- WF6 bound to hydroxylated monoclinic HfO2(-111), areal OH densities: terminal 2.3/nm², bridging 2.3/nm², molecularly adsorbed at 0.76 per nm²: r2SCAN+rVV10 d_min(F_ads-Hf_surf) 2.09 Å, d_min(W_ads-O_surf) 1.95 Å, shortest H···F hydrogen-bond distance (surface O-H donor) 2.15 Å, largest Δr(W–F) upon adsorption 0.315 Å